DFT results

Q: What does HISS give for the (101) surface of Sr2Sb2Te (I4/mmm) (16.6 Å film) (remark: doubtful: it includes the strain energy of another functional's geometry)?
A: The E_surf is 0.3 J/m².

Q: What does r2SCAN+rVV10 give for the (100) surface of Ti5Si (Cmmm) (5.9 Å film)?
A: The E_vac − EF is 4.0 eV.

Task: estimate the r²SCAN result for the PtAu3In2 (100) surface (C2/m, no. 12) (19.0 Å film).
Answer: E_vac − EF 4.5 eV

Q: What does HSE give for Re substituting for Cu (site 1 of 2) in famatinite Cu3SbS4 (I-42m) (1 in 12) (remark: doubtful: it includes the strain energy of another functional's geometry)?
A: The ΔE_sub is 2.3 eV.